Q: What does r2SCAN+rVV10 give for the reaction O-H* + InMe3 → O-InMe2* + CH4 (first ligand exchange) on 4H-SiC(0001) fully OH-covered, one OH per top Si atom (in-plane supercell area of 0.98 nm²) (remark: on the hexagonally stacked one of this polytype's two terraces)?
A: The ZPE(TS) − ZPE(adsorbed reactants) is -0.12 eV, the change in zero-point energy from the separated reactants to the transition state is -0.05 eV, the ZPE correction to E_ads (before reaction) is 0.06 eV and the zero-point energy correction to the reaction energy (separated reactants to separated products) is 0.04 eV.

Q: What does rev-vdW-DF2 on r2SCAN+rVV10 geometries give for one Ne atom in amorphous Sc2O3 (at one cell's bottleneck, in a ring of 4 Sc and 4 O atoms, centred 1.54 Å from the nearest atom of the undisturbed glass, closest contact Ne to Sc 2.23 Å) (remark: not checked against measurements; a learned potential made the glass; bonds of the glass change)?
A: The activation energy of permeability (peak of the lowest-barrier path across the glass, gas-phase reference) is 2.65 eV and the diffusion barrier (highest point on the lowest-barrier path through the glass, relative to the lowest-energy site) is 2.12 eV.

Q: What does DFT-r2SCAN give for N_i point defect near the interface of a-SiO2 on a-InGaZnO4 (1.8 Å into the amorphous InGaZnO4 from interface 2, bonded to 1 Ga + 2 O at charge +3, bonded to 1 In + 1 O + 1 Si + 1 Zn at charge -1) (remark: one site in one model; not converged with the cell's size; the same calculation in HSE06 missed its lab check)?
A: The effective correlation energy U_eff at charge state +2 is 0.23 eV and the effective correlation energy U_eff at charge state +1 is 0.47 eV.

Task: estimate the r2SCAN+rVV10 result for zinc blende ZnO with S on 2.08% of the anion sites (stress-free, Zn48O47S cell) (remark: not checked against measurements).
Answer: lattice parameter a 4.555 angstrom

Q: What does PBEsol ΔSCF on r2SCAN geometries give for a Sr dopant on a Hf site adjacent to H in an interstitial position in monoclinic hafnia in P2_1/c, monoclinic (charge -1, atom: Sr with 7 O at 2.27 to 2.46 Å and 1 H at 2.76 Å, part of the defect) (remark: such values missed their lab check, which had only other elements)?
A: The Sr 3d core-level shift with respect to Sr_Hf in the -2 charge state is 0.38 eV.

Task: estimate the RPBE result for Zr at the coincidence interface of Ir(111) with O-terminated α-quartz SiO2(0001) (one solute atom per 0.83 nm², matched at 13:4 surface cells, rotated by 13.9°, SiO2 strained by -0.4% and -0.4%) (remark: not checked against measurements; an idealized interface, with no sites tried inside the SiO2; the partner has distorted; may depend strongly on the coverage).
Answer: minimum segregation energy over all sites, relative to a substitutional site in bulk Ir (negative if bound) -3.35 eV

Task: estimate the r2SCAN+rVV10//rev-vdW-DF2 result for the elementary step CH3CHI* + * → CH2CHI* + H* on Cu(111) (remark: the same calculation in rev-vdW-DF2 missed its lab check; only an estimate, as no saddle converged; further bonds break past the saddle).
Answer: forward barrier E_a,fwd, referenced to the adsorbed reactant 1.36 eV

Q: What does r2SCAN+rVV10 give for the etch step (*CH2)SiF3 + HCl(g) → *CH3 + SiClF3(g) (HCl breaking the last Si-C back bond) on α-cristobalite SiO2(101) surface with 4.9 single silanols/nm² (simulation cell of 1.63 nm²)?
A: The Si-Cl distance at the transition state (a bond that the reaction forms) is 2.41 Å, the C-H distance at the transition state (a bond that the reaction forms) is 1.22 Å, the chlorine–hydrogen separation in the transition state for the bond that breaks is 1.79 angstrom, the silicon–carbon separation in the transition state for the bond that breaks is 2.03 angstrom and the lower limit on the imaginary-mode frequency ν_i at the saddle point is 301 cm^-1.